{"formula": "an adlayer of CH3O on Al-terminated D023-ZrAl3(110)", "case": "1.47 nm² cell", "xc": "rev-vdW-DF2", "remark": "not checked against measurements; the surface itself rearranges; may be far too high, as forms that rebuild the surface were set aside", "mean formation energy per adsorbate (11.6 per nm², against CH4(g), H2O(g) and H2(g)) [eV]": -0.06, "mean formation energy per adsorbate (12.9 per nm², against CH4(g), H2O(g) and H2(g)) [eV]": 0.13}
{"formula": "Cp-covered Al-terminated Ni2Al3(10-11)", "case": "1.93 nm² cell", "xc": "optB88-vdW//rev-vdW-DF2", "remark": "not checked against measurements", "mean formation energy per adsorbate (3.6 per nm², against CH4(g) and H2(g)) [eV]": 4.87, "mean formation energy per adsorbate (4.1 per nm², against CH4(g) and H2(g)) [eV]": 5.07, "mean formation energy per adsorbate (5.2 per nm², against CH4(g) and H2(g)) [eV]": 5.47}